DFT results

Q: What does r²SCAN give for the Ag₂CaS₂ (011̄3) surface in P3̄m1?
A: The surface formation energy is 0.5 J/m².

Task: estimate the r²SCAN+rVV10 result for BiMgCdAlTe2 in P63mc.
Answer: magnetic moment 0.0 μB/atom